Q: What does rev-vdW-DF2 give for Al(N(CH3)2)(CH3) adsorbed on Mo(111)?
A: The shortest Al-Mo distance (adsorbate Al, surface Mo) is 2.67 angstrom, the shortest C-Mo distance (adsorbate C, surface Mo) is 2.28 angstrom, the shortest N-Mo distance (adsorbate N, surface Mo) is 2.25 angstrom, the Al–C bond length in the adsorbate is 2.21 angstrom, the Al–N bond length in the adsorbate is 1.95 angstrom and the C–N bond length in the adsorbate is 1.48 angstrom.